Calculated properties

| Formula | Symmetry | Functional | Remark | Transverse speed of sound in a polycrystal [km/s] | Elastic Debye temperature [K] |
|---|---|---|---|---|---|
| MnFe₂PtNi₂ | P4mm, tetragonal | GGA-PBEsol | not the ground state | 2.884 | 418.4 |
| TiTaNi₂Al₂Si₂ | Pmm2, orthorhombic | GGA-PBEsol | - | 3.134 | 437.3 |
| Ir4CuPd3 | C222 | r²SCAN | - | 2.631 | 363.0 |
| Cd₄ZnSTe₂Se₂ | C2, monoclinic | PET-MAD-S 1.6 (machine-learned potential) | - | 1.744 | 189.4 |
| IrCo₇ | R-3m, rhombohedral | GGA-PBEsol | - | 3.302 | 491.1 |
| Li₄Ba₄BiSb₃ | I4mm, tetragonal | SevenNet-0 (machine-learned potential) | - | 1.750 | 184.3 |
| Zr3VMo2Ge4 | Amm2 | PET-OMat-S (machine-learned potential) | - | 3.319 | 425.2 |
| Cd3Zn2SeTe2S2 | Pm | MACE-MPA-0 (machine-learned potential) | - | 1.801 | 197.3 |
| Sr₂VInAl₂S₈ | P-42m, tetragonal | HSE06 | - | 2.459 | 279.0 |
| Co₄Pt₅Ni | P4/mmm, tetragonal | GGA-PBEsol | - | 2.765 | 391.1 |
| Re₈CrFeSi₆ | I-42m, tetragonal | MACE-MPA-0 (machine-learned potential) | - | 2.771 | 393.8 |
| WPd₂Au₂ | Cm, monoclinic | MACE-MPA-0 (machine-learned potential) | - | 2.025 | 268.1 |
| Y₆NiSiGe | P-6, hexagonal | r²SCAN | - | 2.228 | 254.3 |
| V₃Cu | Cmmm, orthorhombic | GGA-PBEsol | - | 2.845 | 410.9 |
| Na₆H₂ClF₃ | Cm, monoclinic | GGA-PBEsol | - | 3.040 | 411.3 |
| Ba2Ca2Sn2AsP3 | Cm | MACE-MPA-0 (machine-learned potential) | - | 2.038 | 220.1 |
| Mg₄ZnCd₃S₈ | P1, triclinic | PET-OMat-S (machine-learned potential) | - | 2.437 | 283.2 |
| Cd₄Se₂STe | Cm, monoclinic | Stillinger-Weber (force field) | - | 2.278 | 247.2 |
| Hf₄Ti₂PdSb | Pm, monoclinic | r²SCAN | - | 2.304 | 285.2 |
| MnCuFeGe3 | Imma | PET-OMat-S (machine-learned potential) | - | 3.050 | 409.7 |
| Sr₄Pd₃AuZn₄ | Pm, monoclinic | PET-OMat-S (machine-learned potential) | - | 1.693 | 197.7 |
| NbVMoAl | Ama2 | PET-OMAD-S (machine-learned potential) | - | 3.148 | 423.7 |
| Nb₃VAu₂ | Amm2, orthorhombic | r²SCAN | - | 2.117 | 276.9 |
| La₄Ir₄ZnPd₃ | P2/m, monoclinic | PET-OMAD-S (machine-learned potential) | - | 1.776 | 223.8 |
| Y₃LuW₄N₁₂ | C2, monoclinic | SevenNet-l3i5 (machine-learned potential) | - | 2.299 | 305.9 |
| In₃GaBNP₄ | Cm, monoclinic | PET-MAD-S 1.6 (machine-learned potential) | - | 2.941 | 365.2 |
| Sc₄As₂PS | Imma, orthorhombic | PET-OMAD-S (machine-learned potential) | - | 3.648 | 453.2 |
| Ir₄Al₂InSn₃ | Pm, monoclinic | PET-OMat-S (machine-learned potential) | - | 2.096 | 263.9 |
| Ga₃AlP₂NAs | Pm, monoclinic | r²SCAN | - | 3.599 | 450.9 |
| NbMo₃Al₄ | I4mm, tetragonal | r²SCAN | - | 3.567 | 473.0 |
| CrNi₅ | P4/mmm, tetragonal | GGA-PBEsol | - | 3.471 | 528.0 |
| ordered Mo₀.₂₅W₀.₇₅ | Fm-3m, cubic | GGA-PBEsol | - | 2.942 | 391.2 |